First-principles data

formula & space group & method & result \\
\hline
AgCrSe$_3$Sn & Cmcm, #63 & r2SCAN & mean Ag Bader volume 23.1 Å3; mean Cr Bader volume 11.1 Å3; mean Sn Bader volume 22.6 Å3; mean Se Bader volume 28.4 Å3 \\
CNPt$_2$V$_4$ & P$\bar{3}$m1, #164 & r2SCAN & unscreened Drude plasma energy 4.51 eV; lowest bare plasma energy over all polarisations 2.75 eV; lowest plasmon frequency 11.84 eV; quasi-static Q$_{LSPR}$ (−ε$_1$/ε$_2$) at 633 nm 0.15; total solar absorptance of an opaque surface 35 %; light transmittance τ$_v$ of a 10 nm layer 15 % \\